DFT results

an extra Al atom in hydrogenated amorphous carbon (a-C:H) with 36% H, charge +1, Fermi level at mid-gap, mean over cells' lowest sites
functional: PBEsol on r2SCAN geometries
remark: not checked against measurements; the glass is a bond-switching model; the glass settled further in some cells; charge or spin leaves the guest in some cells
formation energy in the Al-rich limit (bulk Al reference): 1.79 eV
solution energy (atomic Al reference): -2.02 eV

gas-phase oxidative addition CoCp(CO) + H2O → CoHCp(OH)(CO)
functional: ωB97X-D3(BJ)
internuclear distance R(O-H) of the ruptured bond in the reaction product: 2.36 angstrom
Mayer bond index for the cleaved O-H bond in the product: 0.00
r(Co–O) for the bond formed in the product: 1.87 angstrom
MBO(Co–O) for the new bond in the product: 0.95
r(Co–H) for the bond formed in the product: 1.45 angstrom
MBO(Co–H) for the new bond in the product: 0.83

aqueous Si-Ge scission with F⁻ as the etching species (SiH2F-GeH3 cluster for SiGe), 1 M etchant, 3 more waters treated explicitly, associative channel
functional: PBE0-D3(BJ)/SMD//B3LYP-D4
remark: this method missed its lab check; the change with temperature is unreliable; ωB97M-V's barriers for Ge and SiGe are far above those from measured etch rates
decadic logarithm of the Eyring–Polanyi rate per bond in s⁻¹ at 80 °C with etchant at 1 mol dm⁻³: 3.3

zircon-type hafnium(IV) silicate, (Vac_O + Vac_O) complex, charge -1, spin 1/2, about C1 symmetry, nucleus: O with 1 Si at 1.60 Å and 2 Hf at 2.05 to 2.58 Å, 2.58 Å from the atom with the most spin
functional: hybrid DFT (HSE06)
remark: this charge is never the stable one
PAW-sphere p spin population of the atom: 0.005 electrons

Ga vacancy with added 3 H near the interface of amorphous SiO2 on amorphous InGaZnO4 (model 2), 2.4 Å deep in a-InGaZnO4, measured from interface 1
functional: hybrid DFT (HSE06)
remark: one site in one model
net spin moment, q = +2: 0.00 μ_B

cubic boron nitride, Hf_B center, in the q = +1 charge state
functional: DFT (PBEsol)
remark: from a small supercell, whose images affect the defect strongly
isotropic on-site force constant of Hf: 45.5 eV/Å²

rhombohedral molybdenum(IV) sulfide, Zn_Mo center
functional: hybrid DFT (HSE06)
remark: a charge may not be stable
(2-/3-) level relative to the valence band maximum: 1.30 eV
(2-/3-) level's depth below the conduction band minimum: 0.03 eV

H-passivated Si(001)-2×1, except at the reaction site, with a single subsurface Ge atom just below that site, reaction Si2H6(g) → SiH3* + SiH3* (dissociative adsorption) at the two atoms of one dimer (bare Si and bare Si), 2.36 nm² slab cell
functional: transition-state theory on ωB97M-V//r2SCAN+rVV10
remark: r2SCAN+rVV10 missed its lab check on barriers
log₁₀ of the rate of crossing the barrier from the gas, per free site, in s⁻¹, at p = 1 Torr and T = 400 °C: 1.7
log₁₀ of the rate of crossing the barrier from the gas, per free site, in s⁻¹, at p = 1 Torr and T = 600 °C: 1.8
log₁₀ of the rate of crossing the barrier from the gas, per free site, in s⁻¹, at p = 1 Torr and T = 800 °C: 1.8
log₁₀ of the rate of crossing the barrier from the gas, per free site, in s⁻¹, at p = 1 Torr and T = 1000 °C: 1.9
lg(k/s⁻¹), adsorbed state → TS, at 400 °C: 8.7
lg(k/s⁻¹), adsorbed state → TS, at 600 °C: 9.5

wurtzite-phase Al0.75Sc0.25N in which 2.08% vacancies on the cation sublattice are compensated by 2.08% vacancies on the nitrogen sublattice, stress-free, Al35Sc12N47 SQS supercell, one configuration, monodomain
functional: DFT (PBEsol)
elastic constant C11: 289 GPa
elastic constant C12: 141 GPa
elastic constant C13: 115 GPa
elastic constant C33: 184 GPa
elastic constant C44: 94 GPa

hydroxylated (-111) face of monoclinic-phase HfO2 bearing 2.3 terminal and 2.3 bridging OH groups per square nanometer, Cl atom (bonded to Mo, and to Hf of the surface; Cl-Mo 2.46 Å, Cl-surface Hf 2.72 Å) of intact adsorbed MoOCl4, surface coverage 0.76 nm⁻²
functional: r2SCAN ΔSCF on r2SCAN+rVV10 geometries
remark: its lab check passed, but had no case like this; partly dissociated, with a bond stretched by over 18%; a bond of the surface opens
Cl 2p3/2 core-electron binding energy (CEBE) from the adsorbate-free substrate's vacuum level on a scale anchored to one measured line: 203.80 eV

Mo adatom on Al-terminated A15 Mo3Al(111), without reconstruction, thermodynamically most stable termination
functional: DFT (PBEsol)
remark: not checked against measurements; its lowest form is Mo on Al's site plus Al adatom; this ideal face wouldn't be stable in equilibrium
effective formation energy at 300 °C relative to the stoichiometric bulk crystal: -0.08 eV

low-density a-InGaZnO4 (ρ = 4.75 g/cm³), O atom (neighbours Ga at 1.87 Å (which has 4 O), In at 2.13 Å (4 O), In at 2.15 Å (4 O); 3.08 Å from the defect) at an O vacancy (charge +1; the missing O was bonded to 1 In, 1 Ga and 1 Zn; nearest metals Zn at 1.9 Å, In at 2.1 Å, Ga at 2.1 Å, Ga at 3.1 Å and Zn at 3.7 Å)
functional: DFT (r2SCAN)
remark: not checked against measurements; a learned potential made the glass; this form is never the stable one in HSE06
isotropic component of the ¹⁷O hyperfine tensor: -104 MHz
smallest-magnitude principal value of the ¹⁷O hyperfine tensor: -90.0 MHz
¹⁷O hyperfine principal value (intermediate in magnitude): -90.0 MHz
principal ¹⁷O hyperfine coupling constant of largest magnitude: -131 MHz

gas-phase reaction ScCp3 + NH3 → ScCp2(NH2) + CpH
functional: r2SCAN-D4//PBE0-D3(BJ)
remark: not checked against measurements
reaction enthalpy change, ΔH_rxn (298 K): 15.4 kJ/mol

elementary step CH2NH2* → CHNH2* + H* on the Si-terminated (210) surface of HfSi (cell with b < c < a)
functional: harmonic transition-state theory on r2SCAN+rVV10//rev-vdW-DF2
remark: the same calculation in rev-vdW-DF2 missed its lab check on barriers
200 °C forward rate constant, log10(k/s⁻¹): 5.5
300 °C forward rate constant, log10(k/s⁻¹): 6.8
400 °C forward rate constant, log10(k/s⁻¹): 7.7
lg(k_rev/s⁻¹) at 300 °C, site-normalised, unit coverages: 4.0

model SiOCH: methylated a-SiO2, 2.8 Si-CH3 nm⁻², 1.4 OH nm⁻², reaction O-H* + MoO2Cl2 → O-MoO2Cl* + HCl at a full inhibitor layer of butylphosphonic acid (bound by BuPO3H2 + OH* → PC4H10O3* + H2O; 0.7 per nm²), lateral cell area: 1.45 nm²
functional: HSE06-D3(BJ)//r2SCAN+rVV10
remark: not checked against measurements; one patch of a glass that a learned potential made; the slab may have a lower form
energy change of reaction from isolated reactants to adsorbed products: 0.05 eV

wurtzite GaN with 25% Zn and 25% Hf on the cation sublattice, fully relaxed, single Ga24Zn12Hf12N48 SQS
functional: DFT-LDA
remark: not checked against measurements
lattice constant a: 3.273 angstrom
c lattice parameter: 5.160 angstrom

gaseous SeH(iPr), name: hydrido(isopropyl)selenium
functional: ωB97M-V//ωB97X-D3(BJ)
ionisation energy (vertical): 8.68 eV

gas-phase reaction SiMeCl3 → SiMeCl2 + Cl
functional: a collision-limit estimate on ωB97M-V//PBE0-D3(BJ)
remark: not checked against measurements
upper bound on log10(k∞/s⁻¹) at 200 °C: -34.8
upper bound on log10(k∞/s⁻¹) at 300 °C: -25.6
upper bound on log10(k∞/s⁻¹) at 400 °C: -19.2

N_O defect in a-In-Ga-O (In/Ga = 3/1), avg. of 3 sites, 1 In + 2 Ga around the substituted O position
functional: hybrid DFT (HSE06)
remark: a learned potential made the glass; not checked against measurements, and a related check on crystals missed
(+/-) level relative to the valence band maximum: 1.90 eV

tantalum(III) nitride [P-6m2, hexagonal], WC-type, uniaxial tension along [10-11], other stress components relaxed
functional: DFT (r2SCAN)
Ta-N bond length (most elongated bond of this type) under a tensile strain of 0%: 2.226 angstrom
Ta-N bond length (most elongated bond of this type) under a tensile strain of 1%: 2.247 angstrom
Ta-N bond length (most elongated bond of this type) under a tensile strain of 2.5%: 2.280 angstrom
Ta-N bond length (most elongated bond of this type) under a tensile strain of 5%: 2.342 angstrom
Ta-N bond length (most elongated bond of this type) under a tensile strain of 7.5%: 2.420 angstrom
Ta-N bond length (most elongated bond of this type) under a tensile strain of 10%: 2.510 angstrom

12.5 cat.% La-doped tetragonal (P42/nmc) ZrO2 with charge-compensating vacancies on 3.12% of the oxygen sites and the dopants filling consecutive cation planes perpendicular to the c axis of the polar phase, no applied stress or strain, modeled with a Zr28La4O62 cell
functional: r2SCAN+rVV10
remark: the tetragonal cell is distorted, and is tetragonal only on average
average QTAIM atomic charge of La: 2.16 e
average QTAIM atomic charge of Zr: 2.69 e
average QTAIM atomic charge of O: -1.35 e

amorphous indium gallium zinc oxide with an atomic ratio of In:Ga:Zn = 2:1:2, Zn atom (neighbours O at 1.97, 2.01, 2.03 and 2.10 Å; H at 1.83 Å; nearest metal Zn at 2.85 Å; 1.83 Å from the defect) at interstitial H (charge -1; as H on metal; nearest metals Zn at 1.8 Å, In at 1.9 Å, Zn at 2.4 Å, In at 3.3 Å and Zn at 3.4 Å)
functional: r2SCAN ΔSCF
remark: not checked against measurements; a learned potential made the glass; usually not the lowest form at this charge; without the cell's charged background, about 0.2 eV higher per unit of positive charge
Zn 2p binding energy relative to the average for zinc in the defect-free film: -0.69 eV

MoCl4···CH3CH(CH3)OH reactant complex on the gas-phase protonolysis pathway to Mo(CH3CH(CH3)O)Cl3 + HCl, spin triplet
functional: ωB97M-V//ωB97X-D3(BJ)
remark: not checked against measurements
enthalpy change from the free reactants at 298 K: -86.0 kJ/mol

Mo2N(001) slab (β phase, Mo/N termination) with Mo(NH2)(HI)I adsorbed
functional: optB88-vdW//rev-vdW-DF2
remark: the same calculation in rev-vdW-DF2 missed its lab check; some starts fell apart, so it may be short-lived
formation energy referenced to solid Mo and gas-phase HI, NH3 and H2: -3.24 eV

neutral loss of C2H4 on electron ionization of gaseous Mo(C2H4)(CO)5 (products: Mo(CO)5⁺ + C2H4 + 2 e⁻)
functional: r2SCAN-D4//ωB97X-D3(BJ)
remark: not checked against measurements
thermodynamic threshold (T = 0 K): 9.68 eV

tetragonal (P42/nmc) ZrO2 with La on 6.25% of the cation sites, compensating vacancies on 1.56% of the O sites and uncompensated vacancies on 1.56% of the O sites, stress-free, one quasi-random Zr30La2O62 cell
functional: r2SCAN+rVV10
remark: this method missed its lab check
mean static dielectric constant at fixed strain: 48.3
smallest principal component of the clamped static dielectric tensor: 21.0
intermediate principal static dielectric constant at constant strain: 53.7
largest principal static ε_r at constant strain: 70.3

interstitial C near the SiO2/4H-SiC interfaces on both polar faces, 0.9 Å into the amorphous SiO2 from interface 1, the Si face, (0001), of 4H-SiC against SiO2, bonded to 1 C + 1 O + 1 Si at charge +2, bonded to 1 C + 2 Si at charge -2
functional: hybrid DFT (HSE06)
remark: one site in one model; the defect moves or rebonds away from this site; this method missed its lab check
+1/0 CTL referenced to the VBM of amorphous SiO2: 3.83 eV
E_c − E(+1/0), amorphous SiO2: 3.64 eV
0/-1 trap level above the valence band edge of 4H-SiC: 2.33 eV
0/-1 transition level below the CBM of 4H-SiC: 0.80 eV
0/-1 CTL referenced to the VBM of amorphous SiO2: 4.55 eV
E_c − E(0/-1), amorphous SiO2: 2.92 eV

aqueous V-O scission with HF2⁻ as the etching species (VO(OH)2-OVO(OH)2 cluster for V2O5), 3 additional explicit H₂O, etchant at 1 mol L⁻¹, path starting with binding of the new group at the metal center
functional: ωB97M-V/SMD//B3LYP-D4
remark: this method missed its lab check; the metal has fewer neighbors than in many solids, so may react far more easily than its film; the metal may hold too few waters; ωB97M-V's barriers on metals are below measured ones; forms with a further bridge, which can be much lower, were left out
gas-phase electronic contribution to the activation free energy at 25 °C: -104.6 kJ/mol
solvation part of ΔG_act (continuum model, T = 25 °C): 69.0 kJ/mol
zero-point vibrational energy (ZPVE) contribution to the Gibbs energy of activation at 25 °C: 13.4 kJ/mol
ΔH‡_thermal (25 °C, excl. ZPE): -6.3 kJ/mol
entropy term (-TΔS) of the free energy barrier at 25 °C: 71.1 kJ/mol

aqueous cleavage of the Si-O bond of Si(OH)3-OB(OH)3⁻ (a cluster model of borosilicate glass) by HF with H3O⁺, explicit solvation by 3 extra waters, 1 molar etchant in preassociated form, associative channel
functional: ωB97M-V/SMD//B3LYP-D4
remark: this method missed its lab check
electronic energy ΔE of the third reaction intermediate (adduct) measured from the separated reactants: -90.9 kJ/mol
ΔE_elec of hydrogen-transfer TS4 relative to infinitely separated reactants: -89.1 kJ/mol
IM4 adduct electronic energy relative to the sum of the isolated reactant energies: -108.3 kJ/mol
electronic energy ΔE of transition state 5 (Si–O scission) with respect to the free reactants: -100.6 kJ/mol
electronic energy of the post-reactive complex measured from the reactants at infinite separation: -116.6 kJ/mol

gas-phase SiH3⁺ formation via e⁻ + Al(SiH3)Cl → AlCl + SiH3⁺ + 2e⁻
functional: r2SCAN-D4//ωB97X-D3(BJ)
remark: not checked against measurements
thermodynamic threshold (T = 0 K): 9.54 eV

clean Pt(111) surface, Si atom (in C3H9Si; bonded to 3 C, and to Pt of the surface) of the adsorbed product of the step SiMe3(NMe2) → SiMe3* + NMe2*, surface coverage 0.94 nm⁻²
functional: r2SCAN ΔSCF on r2SCAN+rVV10 geometries
remark: its lab check passed, but had no case like this; the program warned about the relaxation's electronic state; the product may have lower forms
E_B(Si 2p3/2) (E_F = 0, calibrated to one experimental line): 99.18 eV

gallium mononitride, calculated under the RTA at a temperature of 300 K
functional: r2SCAN + Boltzmann transport (3- and 4-phonon and isotope scattering)
phonon MFP at 10% thermal conductivity accumulation: 73 nm
phonon MFP at 50% thermal conductivity accumulation: 360 nm
phonon MFP at 90% thermal conductivity accumulation: 5000 nm